Simulation summary

WNi3 in I4/mmm by optB86b-vdW => average DOS within approximately ±0.2 eV of the Fermi level 0.692 states/eV per atom, average v_F 3.109 10⁵ m/s
Y3NiIn5(10-10) surface in P-62m, no. 189, film thickness 6.4 Å by HSEsol (remark: doubtful) => average DOS within approximately ±0.2 eV of the Fermi level 0.660 states/eV per atom
rock-salt neptunium monotelluride(110) surface, film thickness 10.8 Å by DFT (r2SCAN) => average DOS within approximately ±0.2 eV of the Fermi level 0.743 states/eV per atom, maximum local spin moment 4.321 μB
Ni4Zn, slab model of the (110) surface, ~12 Å slab cut parallel to the {210} planes of the cubic parent structure by DFT-PBEsol => average DOS within approximately ±0.2 eV of the Fermi level 1.428 states/eV per atom, spin polarization near E_F -61.98 %, maximum local spin moment 0.556 μB
TiMn2Pt3 in Cmmm, (010) surface, 17.7 Å film by DFT (r2SCAN) (remark: not the ground state; doubtful) => average DOS within approximately ±0.2 eV of the Fermi level 0.541 states/eV per atom, spin polarization near E_F -29.95 %, maximum local spin moment 4.488 μB
Po in Pm-3m, (311) surface, 6.0 Å film by optPBE-vdW => average DOS within approximately ±0.2 eV of the Fermi level 0.355 states/eV per atom
Mg4Pt2GaGe, slab model of the (11-20) surface, ca. 11 Å thick, in the ordered crystal's own setting, outermost Mg sites occupied by Cd by hybrid DFT (HSE06) (remark: doubtful) => average DOS within approximately ±0.2 eV of the Fermi level 0.305 states/eV per atom
CeRuSn in C2/m, (001) surface, 14.4 Å film by DFT (r2SCAN) => average DOS within approximately ±0.2 eV of the Fermi level 0.896 states/eV per atom
Ti6CoCu in I4/mmm by hybrid DFT (HSE06) => average DOS within approximately ±0.2 eV of the Fermi level 0.549 states/eV per atom
MgPt5Pd2(100) surface in I4/mmm, no. 139, film thickness 7.8 Å by r²SCAN+SOC => average DOS within approximately ±0.2 eV of the Fermi level 1.040 states/eV per atom
iron platinum(100) surface in C2/m, no. 12, film thickness 8.6 Å by vdW-DF2 => average DOS within approximately ±0.2 eV of the Fermi level 0.860 states/eV per atom, spin polarization near E_F -62.66 %, maximum local spin moment 3.010 μB
NiAg2Al5 in R3m, (11-20) surface, 4.3 Å film by hybrid DFT (HSE06) (remark: doubtful: the cells may differ in a second way, such as a distortion that only some of them made, so their differences needn't come from the stated change) => average DOS within approximately ±0.2 eV of the Fermi level 0.278 states/eV per atom